First-principles data

Sc2Pd5Al in #55, point defect Pt_Pd (next to 2 Al, 7 Pd and 4 Sc), sublattice concentration 1/20; HSE06 (remark: doubtful: it includes the strain energy of another functional's geometry); substitution energy E_sub: -0.51 eV
In4P2AsSb in Pmm2, Bi substituting for P (site 3 of 3), 1 in 8; vdW-DF3-opt1; substitution energy E_sub: 0.57 eV